DFT results

TiGeO$_{4}$ (No. 4), 2 + 2 superlattice by PBEsol+DMFT → max. long-lived d moment (PM state) 0.025 μ_B, largest instantaneous d-electron local moment 1.199 μ_B
1T-VTe$_{2}$ (No. 164) by PBEsol+DMFT → max. long-lived d moment (PM state) 0.951 μ_B, largest instantaneous d-electron local moment 2.122 μ_B, quasiparticle mass renormalization 1.908
Lu$_{2}$MnNi$_{2}$ (No. 71) by PBEsol+DMFT → max. long-lived d moment (PM state) 3.406 μ_B, largest instantaneous d-electron local moment 3.571 μ_B
MgIr$_{2}$CoC (No. 123) by PBEsol+DMFT → max. long-lived d moment (PM state) 0.626 μ_B, largest instantaneous d-electron local moment 1.487 μ_B, quasiparticle mass renormalization 1.764
Mo2AsP (Pmm2), 2 + 2 superlattice by PBEsol+DMFT → max. long-lived d moment (PM state) 0.112 μ_B, largest instantaneous d-electron local moment 1.745 μ_B, quasiparticle mass renormalization 1.104
FeCo2Ir2ZnGa2 (P4mm), 1 + 1 superlattice by PBEsol+DMFT → max. long-lived d moment (PM state) 2.675 μ_B, largest instantaneous d-electron local moment 2.864 μ_B
TaCo$_{4}$Cu (No. 216) by PBEsol+DMFT → max. long-lived d moment (PM state) 0.412 μ_B, largest instantaneous d-electron local moment 1.492 μ_B, quasiparticle mass renormalization 1.676
tetragonal Mo$_{2}$B (No. 140) by PBEsol+DMFT → max. long-lived d moment (PM state) 0.076 μ_B, largest instantaneous d-electron local moment 1.735 μ_B, quasiparticle mass renormalization 1.094
CaRu$_{2}$SiGe (No. 107) by PBEsol+DMFT → max. long-lived d moment (PM state) 0.050 μ_B, largest instantaneous d-electron local moment 1.415 μ_B, quasiparticle mass renormalization 1.115
TiS$_{2}$ (No. 194) by PBEsol+DMFT → max. long-lived d moment (PM state) 0.043 μ_B, largest instantaneous d-electron local moment 1.453 μ_B, quasiparticle mass renormalization 1.060
ordered Mo$_{0.5}$W$_{0.5}$Pt$_{2}$Co (No. 12), 2 + 2 superlattice by PBEsol+DMFT → max. long-lived d moment (PM state) 0.504 μ_B, largest instantaneous d-electron local moment 1.791 μ_B, quasiparticle mass renormalization 1.420
ZrNi$_{2}$Ge$_{2}$ (No. 139) by PBEsol+DMFT → max. long-lived d moment (PM state) 0.071 μ_B, largest instantaneous d-electron local moment 0.970 μ_B, quasiparticle mass renormalization 1.182
Pd2B (I4/mcm) by PBEsol+DMFT → max. long-lived d moment (PM state) 0.015 μ_B, largest instantaneous d-electron local moment 0.811 μ_B, quasiparticle mass renormalization 1.043
Sc$_{2}$IrNi (No. 225) by PBEsol+DMFT → max. long-lived d moment (PM state) 0.090 μ_B, largest instantaneous d-electron local moment 1.000 μ_B, quasiparticle mass renormalization 1.151
Pd$_{2}$Te (No. 194) by PBEsol+DMFT → max. long-lived d moment (PM state) 0.027 μ_B, largest instantaneous d-electron local moment 0.709 μ_B, quasiparticle mass renormalization 1.042
Ni2MnFe (Pmma), 2 + 2 superlattice by PBEsol+DMFT (remark: not the ground state) → max. long-lived d moment (PM state) 2.462 μ_B, largest instantaneous d-electron local moment 2.967 μ_B
ordered RuCoCuAl$_{0.5}$Ga$_{0.5}$ (No. 99), 2 + 2 superlattice by PBEsol+DMFT → max. long-lived d moment (PM state) 0.594 μ_B, largest instantaneous d-electron local moment 1.529 μ_B, quasiparticle mass renormalization 1.644
ScPtPdCd (I-4m2) by PBEsol+DMFT → max. long-lived d moment (PM state) 0.000 μ_B, largest instantaneous d-electron local moment 0.672 μ_B, quasiparticle mass renormalization 1.005
YNiPtB$_{2}$C (No. 67), 1 + 1 superlattice by PBEsol+DMFT → max. long-lived d moment (PM state) 0.052 μ_B, largest instantaneous d-electron local moment 1.044 μ_B, quasiparticle mass renormalization 1.088
LaRh$_{2}$Si$_{2}$O (No. 139) by PBEsol+DMFT → max. long-lived d moment (PM state) 0.000 μ_B, largest instantaneous d-electron local moment 1.159 μ_B, quasiparticle mass renormalization 1.031
Na$_{2}$NiCuAs$_{2}$ (No. 187) by PBEsol+DMFT → max. long-lived d moment (PM state) 0.122 μ_B, largest instantaneous d-electron local moment 1.062 μ_B, quasiparticle mass renormalization 1.225
CoAgPtNiAl$_{4}$ (No. 25), 2 + 2 superlattice by PBEsol+DMFT → max. long-lived d moment (PM state) 0.218 μ_B, largest instantaneous d-electron local moment 1.315 μ_B, quasiparticle mass renormalization 1.230
Nb$_{3}$In (No. 223) by PBEsol+DMFT → max. long-lived d moment (PM state) 0.220 μ_B, largest instantaneous d-electron local moment 1.755 μ_B, quasiparticle mass renormalization 1.152
CrV$_{2}$C (No. 63) by PBEsol+DMFT → max. long-lived d moment (PM state) 0.234 μ_B, largest instantaneous d-electron local moment 1.954 μ_B, quasiparticle mass renormalization 1.247